Simulation summary

Mo₂VLu (space group #10), on the lattice of ScVMo2 | DFT-PBE | N(E) within ~0.2 eV of E_F 0.995 states/eV per atom | mean magnitude of the group velocity on the Fermi surface 3.839 10⁵ m/s